| Formula | Symmetry | System | Theory | Remark | Result | observed |
|---|---|---|---|---|---|---|
| A-Gd2O3 | - | - | HSE06+BSE | doubtful | EB of the lowest-lying direct exciton 0.786 eV; n_BSE(589 nm) 2.094 | Gd2O3 (C, Ia-3): refractive index = 1.977 (at 589 nm) |
| Cr2Co3Sn2 | R3m | +2% biaxial strain in the (0001) plane | CHGNet 0.3.0 (machine-learned potential) | - | E(ε) − E(0) 5.516 meV atom⁻¹; mean in-plane stress σ∥ (positive = tensile) 3.026 GPa | - |